## cubic RuSi in Pm-3m, H_i diffusion, at the highest-energy saddle point for 3D diffusion, H coordinated by 3 Ru and 2 Si
r²SCAN results
vibrational quantum of H for the lower of two modes orthogonal to the reaction coordinate (rigid host): 151 meV
higher H vibrational frequency ħω normal to the jump path in a rigid host lattice: 179 meV

## trigonal V2N in P-31m, interstitial H atom, another low-energy site, H with 6 V and 2 N neighbors, 1.96 Å from the nearest ideal V lattice position
r²SCAN results
energy quantum of the softest of the three localised hydrogen vibrations with the host held fixed: 101 meV
H vibrational energy ħω (middle of three modes, frozen host lattice): 101 meV
energy of the highest of the three local vibrational modes of H in a frozen host lattice: 170 meV

## tetragonal TiAl3 in I4/mmm, H_i diffusion, at the highest-energy saddle point for 3D diffusion, H coordinated by 3 Al
r²SCAN results
vibrational quantum of H for the lower of two modes orthogonal to the reaction coordinate (rigid host): 105 meV
higher H vibrational frequency ħω normal to the jump path in a rigid host lattice: 219 meV

## cubic Nb in Im-3m, interstitial H atom, most stable position, H coordination: 4 Nb
r²SCAN results
energy quantum of the softest of the three localised hydrogen vibrations with the host held fixed: 126 meV
H vibrational energy ħω (middle of three modes, frozen host lattice): 171 meV
energy of the highest of the three local vibrational modes of H in a frozen host lattice: 171 meV

## TaN in P-62m, interstitial H, most stable site, H next to 4 Ta and 6 N
r²SCAN results
energy quantum of the softest of the three localised hydrogen vibrations with the host held fixed: 145 meV
H vibrational energy ħω (middle of three modes, frozen host lattice): 150 meV
energy of the highest of the three local vibrational modes of H in a frozen host lattice: 185 meV

## MoP in P-6m2, H migration by the interstitial mechanism, at the highest saddle for diffusion in three dimensions, H next to 1 P and 2 Mo
r²SCAN results
vibrational quantum of H for the lower of two modes orthogonal to the reaction coordinate (rigid host): 213 meV
higher H vibrational frequency ħω normal to the jump path in a rigid host lattice: 235 meV

## hexagonal Ru in P6_3/mmc, bound vacancy–hydrogen pair, hydrogen with 3 Ru in its first coordination shell
r²SCAN results
energy quantum of the softest of the three localised hydrogen vibrations with the host held fixed: 102 meV
H vibrational energy ħω (middle of three modes, frozen host lattice): 102 meV
energy of the highest of the three local vibrational modes of H in a frozen host lattice: 144 meV

## orthorhombic Ni2Si in Pnma, H_i diffusion, highest saddle point on the [010] migration path, H adjacent to 2 Ni and 1 Si
r²SCAN results
vibrational quantum of H for the lower of two modes orthogonal to the reaction coordinate (rigid host): 132 meV
higher H vibrational frequency ħω normal to the jump path in a rigid host lattice: 191 meV

## trigonal Nb2N in P-31m, interstitial H atom, most stable position, H coordination: 6 Nb + 2 N
r²SCAN results
energy quantum of the softest of the three localised hydrogen vibrations with the host held fixed: 74 meV
H vibrational energy ħω (middle of three modes, frozen host lattice): 74 meV
energy of the highest of the three local vibrational modes of H in a frozen host lattice: 143 meV

## tetragonal TiAlN2 in I4_1/amd, H_i diffusion, highest saddle point for diffusion in the (001) plane, H coordinated by 1 N and 2 Ti
r²SCAN results
vibrational quantum of H for the lower of two modes orthogonal to the reaction coordinate (rigid host): 156 meV
higher H vibrational frequency ħω normal to the jump path in a rigid host lattice: 236 meV